Computed values

SrNiRuGe2 (I-4m2, no. 119), -0.8% (100) biaxial strain by r2SCAN-L → computed band gap 0.00 eV